First-principles data

r2SCAN gives the (111) facet of HfTa3Ga2 (space group Fmm2) a surface energy of 2.4 J/m².

r2SCAN+rVV10 gives K2SiAs2 (space group Ibam) a magnetic moment of 0.0 μB per atom.